When I$_6$ZnZr [R3] (under +1.5% shear between [11$\bar{2}$0] and [1$\bar{1}$00]) is calculated with PBE+D3(BJ), the mean distance to the nearest neighbour is 2.838 Å, the shortest distance from Zn to its first shell of neighbours is 2.820 Å and the longest distance from Zn to its first shell of neighbours is 2.870 Å.

We ran DFT (PBEsol) on Ge$_6$WZr$_2$ [C222] (under +3% shear between [100] and [010]) and found that its mean distance to the nearest neighbour is 2.667 Å, its shortest distance from Ge to its first shell of neighbours is 2.647 Å and its longest distance from Ge to its first shell of neighbours is 2.971 Å.

We ran DFT (PBE) on Ti3Nb [Imm2] (-3% biaxial strain in the (100) plane, other dimensions held) and found that its mean distance to the nearest neighbour is 2.675 Å, its shortest distance from Ti to its first shell of neighbours is 2.660 Å and its longest distance from Ti to its first shell of neighbours is 2.952 Å.

When NbMn [Cmmm] (on the lattice of WMn) is calculated with DFT (PBEsol), the mean distance to the nearest neighbour is 2.551 Å and the mean distance from the Nb site to its 14 nearest neighbours is 2.769 Å.

We ran DFT (PBE) on Pb$_2$S$_3$Sn [I4/mmm] (+1.5% strain along [001], no Poisson relaxation) and found that its mean distance to the nearest neighbour is 2.969 Å, its shortest distance from S to its first shell of neighbours is 2.957 Å and its longest distance from S to its first shell of neighbours is 3.114 Å.

When tetragonal NbO$_3$Sr (at the lattice parameters of SrRuO$_3$) is calculated with DFT (PBE), the mean distance to the nearest neighbour is 2.117 Å and the mean distance from the Nb site to its 6 nearest neighbours is 1.999 Å.

We ran DFT (PBE) on Hf$_2$S$_8$TiZr [C222] (+3% strain along [001], no Poisson relaxation) and found that its mean distance to the nearest neighbour is 2.493 Å, its shortest distance from Hf to its first shell of neighbours is 2.519 Å and its longest distance from Hf to its first shell of neighbours is 2.564 Å.

We ran rev-vdW-DF2 on CdGeO$_4$Sn$_2$ [Cm] (at the lattice parameters of MgSn$_2$GeO$_4$) and found that its mean distance to the nearest neighbour is 2.097 Å and its mean distance from the Cd site to its 4 nearest neighbours is 2.236 Å.

We ran DFT (PBE) on PbSO4 [Pmn21] (on the lattice of CdSO4) and found that its mean distance to the nearest neighbour is 1.636 Å and its mean distance from the Pb site to its 6 nearest neighbours is 2.537 Å.

When Li2TaNbS6 [R3] (+2% biaxial strain in the (0001) plane, other dimensions held) is calculated with DFT (PBE), the mean distance to the nearest neighbour is 2.384 Å, the shortest distance from Nb to its first shell of neighbours is 2.328 Å and the longest distance from Nb to its first shell of neighbours is 2.671 Å.

We ran DFT (PBE) on a freestanding sheet of MoS$_4$Sn (at the lattice parameters of VSnS$_4$) and found that its mean distance to the nearest neighbour is 2.445 Å, its height between the outermost atoms is 2.924 Å and its mean distance from the Mo site to its 6 nearest neighbours is 2.434 Å.

When Ag$_2$CaHfSn$_4$ [P4/mmm] (-1.5% strain along [110], no Poisson relaxation) is calculated with DFT (PBEsol), the mean distance to the nearest neighbour is 3.067 Å, the shortest distance from Ag to its first shell of neighbours is 3.036 Å and the longest distance from Ag to its first shell of neighbours is 3.206 Å.

When a freestanding sheet of ordered InTe$_{0.5}$Se$_{0.5}$ (in-plane strain: +1.5%, biaxial) is calculated with DFT (PBEsol), the mean distance to the nearest neighbour is 2.746 Å, the height between the outermost atoms is 5.375 Å, the shortest distance from Te to its first shell of neighbours is 2.820 Å and the longest distance from Te to its first shell of neighbours is 2.820 Å.

We ran DFT (PBE) on HfN$_2$Nb [I4$_1$/amd] (at the lattice parameters of TiNbN$_2$) and found that its mean distance to the nearest neighbour is 2.163 Å and its mean distance from the Hf site to its 6 nearest neighbours is 2.167 Å.

When B4 MgO (at the lattice parameters of ZnO) is calculated with DFT (PBEsol), the mean distance to the nearest neighbour is 1.970 Å and the mean distance from the Mg site to its 4 nearest neighbours is 1.975 Å.

We ran PBE+D3(BJ) on Bi4P3Cl3 [C2/m] (-2.25% biaxial strain in the (001) plane, other dimensions held) and found that its mean distance to the nearest neighbour is 2.737 Å, its shortest distance from P to its first shell of neighbours is 2.294 Å and its longest distance from P to its first shell of neighbours is 2.825 Å.

We ran DFT (PBE) on a freestanding sheet of TaTe$_4$W and found that its mean distance to the nearest neighbour is 2.785 Å, its height between the outermost atoms is 4.299 Å, its lattice constant a is 3.365 Å, its lattice constant b is 6.535 Å and its mean distance from the Ta site to its 8 nearest neighbours is 2.861 Å.

When K$_2$NbO$_6$Ta [P4/mmm] (+2.4% strain along [001], no Poisson relaxation) is calculated with DFT (PBE), the mean distance to the nearest neighbour is 2.189 Å, the shortest distance from Nb to its first shell of neighbours is 2.013 Å and the longest distance from Nb to its first shell of neighbours is 2.063 Å.

When CV [Fm$\bar{3}$m] (at the lattice parameters of NbC) is calculated with DFT (PBEsol), the mean distance to the nearest neighbour is 2.224 Å and the mean distance from the V site to its 6 nearest neighbours is 2.224 Å.

When ordered In$_{0.5}$Al$_{0.5}$N [Cm] (-2.25% strain along [010], no Poisson relaxation) is calculated with DFT (PBEsol), the mean distance to the nearest neighbour is 1.944 Å, the shortest distance from Al to its first shell of neighbours is 1.859 Å and the longest distance from Al to its first shell of neighbours is 1.950 Å.

When O$_8$Ru$_3$Ti [P2/m] ((001)-plane biaxial strain: -3%, cell clamped out of plane) is calculated with DFT (PBEsol), the mean distance to the nearest neighbour is 1.903 Å, the shortest distance from O to its first shell of neighbours is 1.882 Å and the longest distance from O to its first shell of neighbours is 1.935 Å.

We ran DFT (PBEsol) on NiPdSi$_2$ [P2$_1$/m] ((001)-plane biaxial strain: +1%, cell clamped out of plane) and found that its mean distance to the nearest neighbour is 2.339 Å, its shortest distance from Pd to its first shell of neighbours is 2.441 Å and its longest distance from Pd to its first shell of neighbours is 2.849 Å.

We ran DFT (PBEsol) on a freestanding sheet of GeSb$_2$SeTe$_3$ (in-plane strain: +2%, biaxial) and found that its mean distance to the nearest neighbour is 2.917 Å, its height between the outermost atoms is 10.65 Å, its shortest distance from Sb to its first shell of neighbours is 2.980 Å and its longest distance from Sb to its first shell of neighbours is 3.152 Å.

When GeN$_4$Si$_2$ [P2$_1$/m] (under +3% shear between [010] and [100]) is calculated with DFT (PBE), the mean distance to the nearest neighbour is 1.756 Å, the shortest distance from Ge to its first shell of neighbours is 1.829 Å and the longest distance from Ge to its first shell of neighbours is 1.865 Å.